Simulation summary

With r2SCAN, we obtain for As(Te) in ZnCu2SiS2Te2 (Fmm2) (1-in-8 replacement) a substitution energy of 0.17 eV. With HSE06, we obtain for Al(Zn) (site 2 of 3) in Zn9Sc2Ca (C2/m) (1-in-27 replacement) a substitution energy of 0.01 eV.